DFT-PBEsol predicts that orthorhombic Ti₂N₂O (space group #36) has a me* of 0.91 m_e.